Calculated properties

bare tetragonal SrTiO3(001), TiO2-ended, ordered monolayer of the sulfonic acid C6H6O3S (R-SO3H → RSO3* + H*, R = phenyl, H* on a surface anion), molecular coverage 2.2 nm⁻², 2 per periodic cell by r2SCAN+rVV10 on rev-vdW-DF2 geometries (remark: not checked against measurements) -> energy change per molecule on reaction of the gas with the uncoated surface (negative if energy is released) -3.28 eV
Nb(110) (clean surface), ordered monolayer of the phosphonic acid C6H7O3P (R-PO(OH)2 → RPO3H* + ½ H2, R = phenyl), molecular coverage 3.72 nm⁻², 2 per periodic cell by r2SCAN+rVV10 on rev-vdW-DF2 geometries (remark: not checked against measurements; a ring has leant over, and binds through its carbons; a proton has passed between the heads, so the equation gives their average form) -> energy change per molecule on reaction of the gas with the uncoated surface (negative if energy is released) -4.12 eV
bare rutile TiO2(110), ordered monolayer of the phosphonic acid C4H11O3P (R-PO(OH)2 → RPO3H* + H*, R = butyl, H* on a surface anion), 2.61 molecules per nm², 1 per cell by BEEF-vdW on rev-vdW-DF2 geometries (remark: not checked against measurements; sensitive to the slab's thickness) -> energy change per molecule on reaction of the gas with the uncoated surface (negative if energy is released) -2.07 eV
bare TiN(100), ordered monolayer of the thiol C6H5F9S (R-SH → RS* + ½ H2, R = 1H,1H,2H,2H-perfluorohexyl), 3.74 molecules per nm², 2 per cell by BEEF-vdW on rev-vdW-DF2 geometries (remark: not checked against measurements) -> energy change per molecule on reaction of the gas with the uncoated surface (negative if energy is released) -1.42 eV, work function of the surface without the monolayer 3.14 eV